DFT results

| Crystal | Space group | System | Method | Remark | Result | lab value |
|---|---|---|---|---|---|---|
| polar orthorhombic HfO₂ | Pca2₁ | tantalum interstitial | r²SCAN with HSE06 band edges | a lower state may be missing; spin-orbit coupling matters here, and is left out; less sure for a partly filled d or f shell; an unsure finite-size correction; the host's gap may be too narrow | transition level ε(+5/+4) measured from the VBM 2.67 eV; transition level ε(+5/+4) measured down from the CBM 3.42 eV; transition level ε(+4/+3) measured from the VBM 3.13 eV; transition level ε(+4/+3) measured down from the CBM 2.95 eV | - |
| amorphous SiBCN with 8% H and one added Mo atom | - | average of the lowest-energy sites of the cells | r²SCAN+rVV10 on r²SCAN geometries | not checked against measurements; the glass is a bond-switching model; the guest binds to a flaw of the glass in some cells; charge or spin leaves the guest in some cells | transition level ε(+2/+1) measured from the VBM 0.15 eV | - |
| alpha-Ga₂O₃ | - | sodium incorporated on the gallium sublattice | DD-RSH-CAM | the host's gap may be too wide | transition level ε(-1/-2) measured from the VBM 2.29 eV; transition level ε(-1/-2) measured down from the CBM 3.60 eV | - |
| diamond cubic Si | Fd3̄m | substitutional scandium atom, spin magnetic moments of 1 and 0 μB in charge states 0 and -1, respectively | HSE06 hybrid DFT | - | transition level ε(0/-1) measured from the VBM 0.36 eV; transition level ε(0/-1) measured down from the CBM 0.78 eV | - |
| wurtzite GaN | - | palladium incorporated on the gallium sublattice | DD-RSH-CAM | less sure for a partly filled d or f shell; a charge may not be stable | transition level ε(+2/+1) measured from the VBM 0.24 eV; transition level ε(+2/+1) measured down from the CBM 3.39 eV; transition level ε(-1/-2) measured from the VBM 3.42 eV; transition level ε(-1/-2) measured down from the CBM 0.22 eV | - |
| B on N's site in free-standing monolayer h-BN | - | - | rev-vdW-DF2 | such values missed their lab check | transition level ε(+1/0) measured from the VBM -0.55 eV; (+1/0) charge transition level relative to the vacuum level -6.53 eV; transition level ε(0/-1) measured from the VBM 2.97 eV; (0/-1) charge transition level relative to the vacuum level -3.00 eV | - |
| θ-Al2O3 | C2/m | Hf on Al's site, in its lowest form at each charge | r2SCAN meta-GGA | not checked against measurements | transition level ε(0/-1) measured from the VBM 5.04 eV; pressure coefficient of the energy separation from the VBM up to the (0/-1) level 8 meV/GPa; ∂(E_CBM − ε(0/-1))/∂P 37 meV/GPa | - |
| 4H-SiC | - | boron incorporated on the carbon sublattice, quasi-cubic C site, spin moment 1 μB in charge state 0 and 0 μB in charge state -1 | HISS | this method missed its lab check | transition level ε(0/-1) measured from the VBM 0.82 eV; transition level ε(0/-1) measured down from the CBM 2.86 eV | SiC (4H, P63mc): defect level above the valence band = 285 meV, or 0.285 eV (for B, 300 K, acceptor), defect level above the valence band = 300 meV (for B, acceptor, shallowest site) |
| V on W (substitutional) in a freestanding 2H-WS₂ monolayer | - | - | rev-vdW-DF2 | such values missed their lab check | transition level ε(0/-1) measured from the VBM 0.52 eV; transition level ε(0/-1) measured down from the CBM 1.34 eV; (0/-1) charge transition level relative to the vacuum level -5.41 eV | - |
| interstitial Ba in organosilicate glass (SiCOH) with CH₂ making up a quarter of the inter-silicon bridges | - | average of the lowest-energy sites of the cells | PBEsol on r²SCAN geometries | not checked against measurements; the glass is a bond-switching model | transition level ε(+2/0) measured from the VBM 3.02 eV | - |
| Ta_Hf point defect in suspended monolayer 1T-HfSe₂ | - | - | HSE06 hybrid DFT | depends on the cell's size; such values missed their lab check | transition level ε(-1/-2) measured from the VBM 1.65 eV; transition level ε(-1/-2) measured down from the CBM -0.29 eV; (-1/-2) charge transition level relative to the vacuum level -4.49 eV | - |
| wurtzite ZnO | P63mc | Ru on Zn's site, in its lowest form at each charge | HSE06 hybrid DFT | not checked against measurements | transition level ε(+2/+1) measured from the VBM 1.63 eV; pressure coefficient of the energy separation from the VBM up to the (+2/+1) level -14 meV/GPa; ∂(E_CBM − ε(+2/+1))/∂P 30 meV/GPa | - |
| H-adatom-decorated Nb_Mo in isolated 1L 2H-MoTe₂ | - | - | dielectric-dependent range-separated hybrid r²SCAN | the defect holds the carrier little better than the perfect sheet does; the same atoms are lower as another defect; such values missed their lab check | transition level ε(0/-1) measured from the VBM 1.86 eV; transition level ε(0/-1) measured down from the CBM 0.04 eV; (0/-1) charge transition level relative to the vacuum level -3.54 eV | - |
| γ-InSe | - | tin incorporated on the selenium sublattice, Wyckoff 3a site, 3-fold coordinated by In, mean neighbour distance 2.65 Å | G0W0 from r²SCAN + r²SCAN+rVV10 relaxation energies | a charge may not be stable; not converged with the cell's size; not checked against measurements | transition level ε(-1/-2) measured from the VBM 1.31 eV | - |
| quartz (SiO₂) | P3₂21 | yttrium incorporated on the silicon sublattice, spin magnetic moments of 1 and 0 μB in charge states 0 and -1, respectively | DD-r²SCAN | it has rearranged away from the named sites | transition level ε(0/-1) measured from the VBM 3.43 eV; transition level ε(0/-1) measured down from the CBM 7.15 eV | - |
| hexagonal La₂O₃ | P3̄m1 | titanium incorporated on the lanthanum sublattice | r²SCAN with HSE06 band edges | less sure for a partly filled d or f shell; r2SCAN misplaces the host's 4f levels; a charge may not be stable; an unsure finite-size correction; the host's gap may be too narrow; this method missed its lab check | transition level ε(-2/-4) measured from the VBM 5.05 eV; transition level ε(-2/-4) measured down from the CBM 0.23 eV; transition level ε(-4/-5) measured from the VBM 5.11 eV; transition level ε(-4/-5) measured down from the CBM 0.18 eV | - |
| N occupying the oxygen site in amorphous 1:4:1 In-Ga-Zn oxide | - | O site with d(O–Ga) = 1.82 Å, d(O–Zn) = 1.96 Å, d(O–In) = 2.08 Å in the defect-free cell | HSE06 hybrid DFT | a learned potential made the glass; not checked against measurements, and a related check on crystals missed; one site in one model | transition level ε(+1/-1) measured from the VBM 1.76 eV | - |
| an adatom of Sn on free-standing monolayer SnSe (puckered) | - | - | rev-vdW-DF2 | such values missed their lab check | transition level ε(+2/+1) measured from the VBM 0.40 eV; transition level ε(+2/+1) measured down from the CBM 0.61 eV; (+2/+1) charge transition level relative to the vacuum level -4.13 eV; transition level ε(+1/0) measured from the VBM 0.43 eV; transition level ε(+1/0) measured down from the CBM 0.58 eV; (+1/0) charge transition level relative to the vacuum level -4.11 eV | - |
| 2H-MoS₂ | P6₃/mmc | iron incorporated on the molybdenum sublattice | r²SCAN+rVV10 with HSE06 band edges | less sure for a partly filled d or f shell; a charge may not be stable; this method missed its lab check | transition level ε(-1/-2) measured from the VBM 1.25 eV; transition level ε(-1/-2) measured down from the CBM 0.23 eV | - |
| alpha-BeO | - | ruthenium incorporated on the beryllium sublattice | HSE06 hybrid DFT | less sure for a partly filled d or f shell; the host's gap may be too narrow | transition level ε(+2/+1) measured from the VBM 2.38 eV; transition level ε(+2/+1) measured down from the CBM 7.18 eV; transition level ε(+1/0) measured from the VBM 3.77 eV; transition level ε(+1/0) measured down from the CBM 5.79 eV; transition level ε(0/-1) measured from the VBM 5.58 eV; transition level ε(0/-1) measured down from the CBM 3.99 eV | - |
| cubic GaAs | - | platinum incorporated on the gallium sublattice, spin magnetic moments of 2 and 3 μB in charge states +1 and 0, respectively | HISS | the spin is unsure; this method missed its lab check | transition level ε(+1/0) measured from the VBM 0.20 eV; transition level ε(+1/0) measured down from the CBM 1.52 eV | - |
| beta-Si₃N₄ | - | hafnium incorporated on the silicon sublattice, spin magnetic moments of 0 and 1 μB in charge states 0 and -1, respectively | HSE06 hybrid DFT | - | transition level ε(0/-1) measured from the VBM 4.72 eV; transition level ε(0/-1) measured down from the CBM 1.04 eV | - |
| ferroelectric LiTaO3 | R3c | Sn on Ta's site | DD-RSH-CAM | the carriers may be the host's own; a charge may not be stable; this method missed its lab check | transition level ε(+3/0) measured from the VBM 1.87 eV; transition level ε(+3/0) measured down from the CBM 4.75 eV | - |
| an extra Na atom in amorphous SiO2 of low density | - | mean over cells' lowest sites | HSE06 on r²SCAN geometries | not checked against measurements; the glass is a bond-switching model; charge or spin leaves the guest in some cells | transition level ε(+1/0) measured from the VBM 6.62 eV | - |
| (NO)_Se in free-standing monolayer 2H-WSe₂ | - | - | HSE06 hybrid DFT | a charge is only barely stable; such values missed their lab check | transition level ε(+1/0) measured from the VBM 0.09 eV; transition level ε(+1/0) measured down from the CBM 1.99 eV; (+1/0) charge transition level relative to the vacuum level -5.38 eV | - |
| O₂_S in free-standing monolayer 1T-HfS₂ | - | - | r²SCAN+rVV10 + spin-orbit coupling | such values missed their lab check | transition level ε(0/-2) measured from the VBM 1.08 eV; transition level ε(0/-2) measured down from the CBM 0.49 eV; (0/-2) charge transition level relative to the vacuum level -5.56 eV | - |
| vacancy of As in free-standing monolayer arsenene (buckled honeycomb) | - | - | r²SCAN+rVV10 + spin-orbit coupling | such values missed their lab check | transition level ε(0/-1) measured from the VBM 1.41 eV; transition level ε(0/-1) measured down from the CBM 0.38 eV; (0/-1) charge transition level relative to the vacuum level -4.13 eV | - |
| interstitial Ca solute atom in hydrogenated amorphous silicon carbonitride SiCN:H (39% H) | - | average of the lowest-energy sites of the cells | r²SCAN+rVV10 on r²SCAN geometries | not checked against measurements; the glass is a bond-switching model | transition level ε(+2/0) measured from the VBM 1.56 eV | - |
| MgAl₂O₄ spinel | - | germanium incorporated on the aluminum sublattice | DD-RSH-CAM | the host's gap may be too wide; this method missed its lab check | transition level ε(+1/-1) measured from the VBM 7.16 eV; transition level ε(+1/-1) measured down from the CBM 2.08 eV | - |
| monoclinic ZrO2 | P21/c | Cr on Zr's site, net spin 0 μB at charge +2 and 1 μB at charge +1 | HISS | the same atoms are lower as another defect; the spin is unsure; the host itself traps this carrier about as well; this method missed its lab check | transition level ε(+2/+1) measured from the VBM 0.44 eV; transition level ε(+2/+1) measured down from the CBM 5.69 eV | - |
| cubic ZnSe | - | gallium incorporated on the zinc sublattice | DD-RSH-CAM | a lower state may be missing; a charge may not be stable; this method missed its lab check | transition level ε(+1/-1) measured from the VBM 2.99 eV; transition level ε(+1/-1) measured down from the CBM 0.09 eV | - |
| zinc-blende ZnTe | - | ruthenium incorporated on the zinc sublattice | r²SCAN+rVV10 with HSE06 band edges | spin-orbit coupling matters here, and is left out; less sure for a partly filled d or f shell; a charge may not be stable | transition level ε(+2/+1) measured from the VBM 0.19 eV; transition level ε(+2/+1) measured down from the CBM 2.14 eV | - |